According to binary-encounter-Bethe (BEB) theory on G0W0 levels//ωB97X-D3(BJ), gaseous SiCl2(C2H4) (name: dichloro(ethylene)silicon) (remark: not checked against measurements) has a total electron-impact ionization cross section at 10 eV of 0.0456 Å², a total electron-impact ionization cross section at 12 eV of 0.447 Å², a total electron-impact ionization cross section at 15 eV of 2.15 Å², a total electron-impact ionization cross section at 20 eV of 5.81 Å², a total electron-impact ionization cross section at 30 eV of 10.9 Å² and a total electron-impact ionization cross section at 50 eV of 14.7 Å².
According to binary-encounter-Bethe (BEB) theory on G0W0 levels//ωB97X-D3(BJ), gaseous Sn(allyl)Me3 (name: (allyl)trimethyltin) (remark: not checked against measurements) has a total electron-impact ionization cross section at 10 eV of 0.257 Å², a total electron-impact ionization cross section at 12 eV of 1.30 Å², a total electron-impact ionization cross section at 15 eV of 3.71 Å², a total electron-impact ionization cross section at 20 eV of 9.11 Å², a total electron-impact ionization cross section at 30 eV of 16.4 Å² and a total electron-impact ionization cross section at 50 eV of 21.8 Å².
At the binary-encounter-Bethe (BEB) theory on Hartree-Fock orbitals with an ωB97M-V threshold level, gaseous RuH(PF3) (name: hydrido(trifluorophosphine)ruthenium) (remark: not checked against measurements) shows a total electron-impact ionization cross section at 10 eV of 0.144 Å², a total electron-impact ionization cross section at 12 eV of 0.715 Å² and a total electron-impact ionization cross section at 15 eV of 1.92 Å².
At the binary-encounter-Bethe (BEB) theory on G0W0 levels//ωB97X-D3(BJ) level, gaseous AuS (name: gold monosulfide) (remark: not checked against measurements) shows a total electron-impact ionization cross section at 10 eV of 0.200 Å², a total electron-impact ionization cross section at 12 eV of 0.965 Å², a total electron-impact ionization cross section at 15 eV of 2.68 Å², a total electron-impact ionization cross section at 20 eV of 5.15 Å², a total electron-impact ionization cross section at 30 eV of 8.22 Å² and a total electron-impact ionization cross section at 50 eV of 10.4 Å².
According to binary-encounter-Bethe (BEB) theory on G0W0 levels//ωB97X-D3(BJ), gaseous MnH(CO)4 (name: tetracarbonylhydridomanganese) (remark: not checked against measurements) has a total electron-impact ionization cross section at 10 eV of 0.259 Å², a total electron-impact ionization cross section at 12 eV of 0.825 Å², a total electron-impact ionization cross section at 15 eV of 1.69 Å², a total electron-impact ionization cross section at 20 eV of 4.39 Å², a total electron-impact ionization cross section at 30 eV of 9.41 Å² and a total electron-impact ionization cross section at 50 eV of 14.2 Å².